Calculated properties

Formula	Symmetry	System	Method	Remark	Formation energy [eV]
AmCl3	No. 176	neutral oxygen interstitial, 24-site supercell, all Δμ = 0 relative to the elemental phases	DFT-PBEsol	doubtful	2.96
Ga2SeS	-	neutral Ga vacancy (next to 1 Ga, 2 S and 1 Se) in a sheet, 32-atom cell, from the pure elements	r2SCAN+D3(BJ)-ATM	doubtful: it includes the strain energy of another functional's geometry	3.05
BaGe2PtSn	No. 107	neutral antisite germanium on the platinum sublattice, 25-site supercell, all Δμ = 0 relative to the elemental phases	DFT (LDA)	doubtful: it includes the strain energy of another functional's geometry	1.66
AlIr2Mn2Ti2Zn	No. 115	neutral titanium-site vacancy (site 2 of 2), 32-site supercell, all Δμ = 0 relative to the elemental phases	SevenNet-l3i5 (machine-learned potential)	-	2.83
TiMoS2Se2	Pm	neutral Ti-on-Mo antisite (next to 5 S and 1 Se), 24-atom cell, from the pure elements	hybrid DFT (HSE06)	doubtful: it includes the strain energy of another functional's geometry	-0.69
Be2MgN2	No. 164	neutral nitrogen-site vacancy, 45-site supercell, all Δμ = 0 relative to the elemental phases	PBEsol+D3(BJ)	doubtful: it includes the strain energy of another functional's geometry	6.40
InPd2Sr	No. 166	neutral strontium self-interstitial, 32-site supercell, all Δμ = 0 relative to the elemental phases	DFT (r2SCAN)	-	1.21
Cd4S5Te3Zn4	No. 156	neutral zinc-site vacancy (next to 3 S and 1 Te), 48-site supercell, all Δμ = 0 relative to the elemental phases	r2SCAN+D3(BJ)	doubtful: it includes the strain energy of another functional's geometry	3.05
Ba3Ti4O9	R-3m	neutral Ba vacancy (9-fold site), 32-atom cell, from the pure elements	DFT (r2SCAN)	-	1.52
HfN7Zr6	No. 12	neutral oxygen interstitial, 28-site supercell, all Δμ = 0 relative to the elemental phases	BEEF-vdW	doubtful: it includes the strain energy of another functional's geometry	-0.25
AsAuS4	No. 2	neutral sulfur-site vacancy (site 2 of 4), 36-site supercell, all Δμ = 0 relative to the elemental phases	HSE06+D3(BJ)	doubtful: it includes the strain energy of another functional's geometry	1.46
Mo2NbSe8Ti	No. 25	neutral antisite titanium on the molybdenum sublattice (site 2 of 2), 24-site supercell, all Δμ = 0 relative to the elemental phases	DFT (r2SCAN)	doubtful: it includes the strain energy of another functional's geometry	-0.87